Calculated properties

Crystal & Symmetry & Method & Result \\
\hline
Mg₃PdO₈B₂ & C2/m & r2SCAN & electron mass (along b) 5.2 m_e; electron mass (at 13° from c) 34 m_e \\
CuGdOSe & P4/nmm & r2SCAN & electron mass (in the ab plane) 0.27 m_e; electron mass (along c) 0.44 m_e \\
TlBe2WF8 & R-3 & r2SCAN+U & electron mass (in the ab plane) 0.78 m_e; electron mass (along c) 0.51 m_e \\
Mn5VCl12 & C2/m & r2SCAN+U+rVV10 & electron mass (along b) 1.2 m_e; electron mass (along a) 1.2 m_e \\
CaTiSbP₃O₁₂ & R3c & r2SCAN & electron mass (in the ab plane) 23 m_e; electron mass (along c) 18 m_e \\
Ga₂ScBr₅ & C2/c & r2SCAN+rVV10 & electron mass (along b) 0.83 m_e; electron mass (at 3° from c) 1.2 m_e; electron mass (at 3° from the normal to the bc plane) 11 m_e \\
Ti₉O₁₇ & P1̄ & r2SCAN+U & electron mass (at 3° from b) 1.3 m_e; electron mass (at 4° from the normal to the bc plane) 4.0 m_e; electron mass (normal to the ab plane) 39 m_e \\
Np₂HgBr₈ & C2/m & r2SCAN+rVV10 & electron mass (along b) 3.8 m_e; electron mass (at 11° from the normal to the ab plane) 17 m_e \\
CdCu₂GeTe₂Se₂ & C2 & r2SCAN+rVV10 & electron mass (normal to the bc plane) 0.054 m_e; electron mass (along b) 0.071 m_e; electron mass (along c) 0.071 m_e \\
CaBa₂O₂I₂ & I4/mmm & r2SCAN+rVV10 & electron mass (in the ab plane) 0.74 m_e; electron mass (along c) 0.39 m_e \\
Np₂H₂Br₃Cl & P3m1 & r2SCAN+rVV10 & electron mass (in the ab plane) 19 m_e \\
NbZrMnO₆ & P4₂nm & r2SCAN+U & electron mass (in the ab plane) 30 m_e; electron mass (along c) 28 m_e \\
HfP₂S₇ & Fddd & r2SCAN+rVV10 & electron mass (along c) 0.90 m_e; electron mass (along b) 2.9 m_e; electron mass (along a) 3.8 m_e \\
ReFeF₆ & C2/m & r2SCAN+U & electron mass (along b) 7.2 m_e; electron mass (at 2° from a) 9.0 m_e; electron mass (at 2° from the normal to the ab plane) 19 m_e \\
wurtzite-stannite SnZnCu₂S₄ & - & r2SCAN & electron mass (along c) 0.13 m_e; electron mass (along a) 0.15 m_e; electron mass (along b) 0.17 m_e \\
Cr₃Co₃Sb₂O₁₆ & P1 & r2SCAN+U & electron mass (at 17° from a) 3.7 m_e; electron mass (at 17° from the normal to the ac plane) 9.1 m_e; electron mass (along c) 43 m_e \\
Al₁₁AgO₁₇ & Cmcm & r2SCAN & electron mass (along a) 0.63 m_e; electron mass (along b) 0.80 m_e; electron mass (along c) 0.83 m_e \\
Fe₂KCsBr₈ & P1̄ & r2SCAN+U+rVV10 & electron mass (along a) 15 m_e \\
Li15(NH)7(NH2) & Pc & r2SCAN & electron mass (at 9° from [10−1]) 0.59 m_e; electron mass (along b) 0.62 m_e; electron mass (at 9° from [101]) 0.66 m_e \\
InBiSe₃ & R3m & r2SCAN+rVV10 & electron mass (in the ab plane) 0.27 m_e; electron mass (along c) 0.37 m_e \\
S & P3₂21 & r2SCAN+rVV10 & electron mass (in the ab plane) 1.6 m_e; electron mass (along c) 0.37 m_e \\
C₁₄H₁₂CoF₂O₆ & P2₁/c & r2SCAN+rVV10 & electron mass (along b) 7.0 m_e; electron mass (along c) 14 m_e \\
C₁₅H₆BrF₄N & P1̄ & r2SCAN+rVV10 & electron mass (at 12° from c) 0.98 m_e; electron mass (at 15° from b) 7.4 m_e; electron mass (at 9° from the normal to the bc plane) 36 m_e \\
Tl2Cu2USe4 & C2/m & r2SCAN+rVV10 & electron mass (at 8° from a) 2.2 m_e; electron mass (along b) 2.5 m_e; electron mass (at 8° from the normal to the ab plane) 4.5 m_e \\
Zn₂CuCa₂As₃ & P6₃/mmc & r2SCAN & electron mass (in the ab plane) 0.12 m_e; electron mass (along c) 15 m_e \\
BaSr3Co4O12 & P1 & r2SCAN+U & electron mass (at 17° from a) 6.6 m_e; electron mass (at 16° from b) 12 m_e; electron mass (at 16° from [111]) 20 m_e \\
NpAg₂Rb₂Se₄ & C2/m & r2SCAN+rVV10 & electron mass (along b) 4.7 m_e; electron mass (at 5° from the normal to the bc plane) 5.4 m_e; electron mass (at 5° from c) 16 m_e \\
Bi4Mn3ScO12 & C2 & r2SCAN+U & electron mass (along b) 1.5 m_e; electron mass (along c) 18 m_e \\
SnMgBa₂Se₅ & Cmc2₁ & r2SCAN+rVV10 & electron mass (along a) 0.14 m_e; electron mass (along c) 0.22 m_e; electron mass (along b) 0.51 m_e \\
Ba₂SiSe₃S & P2₁/m & r2SCAN+rVV10 & electron mass (along b) 0.55 m_e; electron mass (along c) 0.77 m_e; electron mass (normal to the bc plane) 2.8 m_e \\
Sn₂UK₃S₆ & C2/m & r2SCAN+rVV10 & electron mass (along b) 6.4 m_e; electron mass (along a) 14 m_e \\
ErNdRb₂Te₄ & P2/m & r2SCAN+rVV10 & electron mass (along b) 0.40 m_e; electron mass (at 4° from a) 0.49 m_e; electron mass (at 4° from the normal to the ab plane) 0.79 m_e \\